Computed values

compound & symmetry & system & method & closest separation of the H atom pair [angstrom] \\
\hline
Sr3Hf3HO8 & P1 & close pair & DFT-r2SCAN & 3.546 \\